DFT results

* rhombohedral MgIn2Se2S2 (#166): DD-r²SCANH with spin-orbit coupling calculated band gap 2.63 eV
* cubic Ga7AlAs8 (#216): HSE06 calculated band gap 1.46 eV
* monoclinic Sr4Zr4O11 (#6), interstitial zinc atom: r2SCAN (remark: for that concentration alone) binding energy for single-Zn insertion -3.72 eV
* tetragonal BaS3 (#113): derived from a search for surface states (r²SCAN+rVV10) (remark: may differ on a face or cut of like energy) semi-local surface gap normalised to the bulk value, Eg,surf/Eg,bulk 94 %
* cubic Ca24Ti3GeO32 (#221): r²SCANh calculated band gap with SOC 4.94 eV, mass density 3.38 g/cm³, formation energy ΔEcp relative to the most competing phases 28 meV atom⁻¹
* cubic BiCu3Ni4O12 (#204), (211) slab: r2SCAN γ_surf 1.35 J m-2
* orthorhombic CeTe2S (#63), (010) slab: r2SCAN (remark: on (010), next to Ce and Te) r2SCAN energy of H2 fragments coadsorbed on neighboring sites 1.85 eV
* KSbO3 (R-3): r2SCAN shear modulus 36.8 GPa, elastic modulus 95.3 GPa